First-principles data

LAK on r2SCAN geometries predicts that GaAlAs2 (P-4m2) doped with silicon to 3.4×10²⁰ cm⁻³ (3.12% of the gallium sites) (ordered alloy, periodic array of neutral dopants, at the undoped r2SCAN lattice, no spin-orbit coupling) (remark: the same calculation in HSE06 missed its lab check) has a calculated doped-minus-undoped band gap difference using the host-like band edges of -0.052 eV. LAK on r2SCAN geometries gives P4̅m2 InAlP2 with S at 1.4×10²¹ cm⁻³ on 6.25% of P sites (ordered alloy, periodic array of neutral dopants, at the undoped r2SCAN lattice, no spin-orbit coupling) (remark: the same calculation in HSE06 missed its lab check) a calculated doped-minus-undoped band gap difference using the host-like band edges of 0.034 eV. LAK on r2SCAN geometries predicts that boron-doped diamond (Fd-3m, 0.781% of C sites substituted, 1.4×10²¹ cm⁻³) (periodic array of neutral dopants, at the undoped r2SCAN lattice, no spin-orbit coupling) (remark: the same calculation in HSE06 missed its lab check) has a calculated doped-minus-undoped band gap difference using the host-like band edges of -0.112 eV. HSE06 on r2SCAN geometries predicts that InAs (F-43m) at a substitutional P doping level of 5.6×10²⁰ cm⁻³ (As-site dopant fraction x = 3.12%) (periodic array of neutral dopants, at the undoped r2SCAN+rVV10 lattice, no spin-orbit coupling) (remark: this method missed its lab check) has a calculated doped-minus-undoped band gap difference using the host-like band edges of 0.010 eV.